Formula, Case, Theory, Remark, Result
(2×2)-O_hcp/Ru(0001) at θ_O = 0.25, "Se atom (bonded to 2 H, and to Ru of the surface) of intact adsorbed H2Se, adsorbed at a surface density of 0.99 × 10¹⁴ per cm²", PBEsol ΔSCF on r²SCAN+rVV10 geometries, "not checked against measurements; at best metastable, as a reacted form is lower", "core-level Se 3d5/2 binding-energy shift (relative to Se bonded to 2 H in gaseous H2Se, after adding the adsorbate-free surface's work function) -1.21 eV"
α-cristobalite SiO2 (101) with silanol number α_OH = 4.9 nm⁻² (single silanols), "Se atom (in C6H17HfN2Se; bonded to H and Hf; accepting an H bond from O) of the adsorbed product of the step O-Hf(NEtMe)3* + H2Se → O-Hf(NEtMe)2(SeH)* + HNEtMe (earlier: Hf(NEtMe)4 binds at O-H and loses NEtMe as HNEtMe), adsorbed at a surface density of 0.61 × 10¹⁴ per cm²", HSE06 ΔSCF on r²SCAN+rVV10 geometries, not checked against measurements; the product may have lower forms, core-level Se 3d5/2 binding-energy shift (relative to Se bonded to 2 H in gaseous H2Se) -2.47 eV
gaseous bis(trimethylsilyl)selenium (Se(SiMe3)2), "Se atom (bonded to 2 Si), free gas-phase molecule", r²SCAN ΔSCF on r²SCAN+rVV10 geometries, "its lab check passed, but lacked some of these elements", core-level Se 3d5/2 binding-energy shift (relative to Se bonded to 2 H in gaseous H2Se) -2.60 eV; initial-state part of the Se 3d5/2 shift (relative to Se bonded to 2 H in gaseous H2Se) -1.26 eV; final-state (screening) part of the Se 3d5/2 shift (relative to Se bonded to 2 H in gaseous H2Se) -1.34 eV
clean (110)-oriented NiAl surface, "Se atom (bonded to 2 H, and to Ni of the surface) of intact adsorbed H2Se, adsorbed at a surface density of 1.08 × 10¹⁴ per cm²", RPBE ΔSCF on r²SCAN+rVV10 geometries, "not checked against measurements; at best metastable, as a reacted form is lower", "core-level Se 3d5/2 binding-energy shift (relative to Se bonded to 2 H in gaseous H2Se, after adding the adsorbate-free surface's work function) -1.65 eV"
β-Si3N4(0001) with 6.0 NH2 and 6.0 NH per nm², "Se atom (in HSe, which has no bond to the surface; bonded to H; accepting 4 H bonds from N) of reacted H2Se (split into HSe (with no bond to the surface) and H (on N)), coverage 0.67 per nm²", PBEsol ΔSCF on r²SCAN+rVV10 geometries, not checked against measurements; other products may be lower, core-level Se 3d5/2 binding-energy shift (relative to Se bonded to 2 H in gaseous H2Se) -5.39 eV
Ir(111) slab with a p(2×2) array of O adatoms in threefold fcc positions (¼ monolayer), "Se atom (bonded to 2 H, and to Ir of the surface) of intact adsorbed H2Se, adsorbed at a surface density of 0.98 × 10¹⁴ per cm²", r²SCAN ΔSCF on r²SCAN+rVV10 geometries, not checked against measurements, "core-level Se 3d5/2 binding-energy shift (relative to Se bonded to 2 H in gaseous H2Se, after adding the adsorbate-free surface's work function) -0.69 eV; initial-state part of the Se 3d5/2 shift (relative to Se bonded to 2 H in gaseous H2Se, after adding the adsorbate-free surface's work function) 2.54 eV; final-state (screening) part of the Se 3d5/2 shift (relative to Se bonded to 2 H in gaseous H2Se, after adding the adsorbate-free surface's work function) -3.23 eV"